Formula; Functional; Remark; Result; experimental value
film of Si3Ge (112) (P-4m2) [diamond structure (110)] on InGaP2 (112) (P-4m2) [zincblende (110)]; r2SCAN+rVV10 with HSE06 band edges; -; "valence-band edge of Si3Ge above that of InGaP2 0.371 eV; conduction-band edge of Si3Ge above that of InGaP2 -0.585 eV"; -
film of LiI (110) (Fm-3m) on InP (110) (F-43m), fit 2; r2SCAN+rVV10 with HSE06 band edges; -; "valence-band edge of LiI above that of InP -1.04 eV; conduction-band edge of LiI above that of InP 2.54 eV"; -
film of CeO2 (110) (Fm-3m) on AlP (110) (F-43m); r2SCAN+rVV10 with HSE06 band edges; -; "valence-band edge of CeO2 above that of AlP -2.36 eV; conduction-band edge of CeO2 above that of AlP -1.14 eV"; -
film of SrF2 (111) (Fm-3m) on LaSb5O12 (10-11) (R-3m), fit 2; r2SCAN+rVV10 with HSE06 band edges; -; "valence-band edge of SrF2 above that of LaSb5O12 -1.51 eV; conduction-band edge of SrF2 above that of LaSb5O12 2.86 eV"; -
film of La2O3 (0001) (P-3m1) on LaOF (101) (P4/nmm); r2SCAN+rVV10 with HSE06 band edges; -; "valence-band edge of La2O3 above that of LaOF 0.0195 eV; conduction-band edge of La2O3 above that of LaOF -1.10 eV"; -
film of ZrS2 (0001) (P-3m1) on Al2TiO5 (010) (Cmcm); r2SCAN+rVV10 with HSE06 band edges; -; "valence-band edge of ZrS2 above that of Al2TiO5 2.41 eV; conduction-band edge of ZrS2 above that of Al2TiO5 -0.645 eV"; -
film of RbNdSe2 (0001) (R-3m) on Ga2O3 (0001) (R-3c); r2SCAN+rVV10 with HSE06 band edges; 4f levels left out; "valence-band edge of RbNdSe2 above that of Ga2O3 2.82 eV; conduction-band edge of RbNdSe2 above that of Ga2O3 0.697 eV"; -
film of PbTiO3 (100) (P4mm) on Sr3Sn2O7 (100) (Cmcm); r2SCAN+rVV10 with HSE06 band edges; -; "valence-band edge of PbTiO3 above that of Sr3Sn2O7 1.18 eV; conduction-band edge of PbTiO3 above that of Sr3Sn2O7 -0.0950 eV"; -
film of V2O5 (001) (P21/m) on CrSBr (001) (Pmmn); r2SCAN+rVV10 with HSE06 band edges; -; "valence-band edge of V2O5 above that of CrSBr -2.02 eV; conduction-band edge of V2O5 above that of CrSBr -0.919 eV"; -
film of GaN (110) (F-43m) on Gd2O3 (110) (Ia-3); r2SCAN+rVV10 with HSE06 band edges; 4f levels left out; "valence-band edge of GaN above that of Gd2O3 0.900 eV; conduction-band edge of GaN above that of Gd2O3 -1.49 eV"; "the interface of GaN with Gd2O3: valence band offset 0.55 eV (GaN's edge is the higher, electron-beam evaporated Gd2O3, XPS); the interface of Gd2O3 with GaN: conduction band offset 1.6 eV (in size)"
film of CaTiO3 (001) (Pnma) on La2Zr2O7 (110) (Fd-3m), fit 2; r2SCAN+rVV10 with HSE06 band edges; -; "valence-band edge of CaTiO3 above that of La2Zr2O7 -0.154 eV; conduction-band edge of CaTiO3 above that of La2Zr2O7 -1.77 eV"; -
film of CdF2 (110) (Fm-3m) on Ga2AsP (100) (P-4m2) [zincblende (110)]; r2SCAN+rVV10 with HSE06 band edges; -; "valence-band edge of CdF2 above that of Ga2AsP -3.90 eV; conduction-band edge of CdF2 above that of Ga2AsP -0.436 eV"; -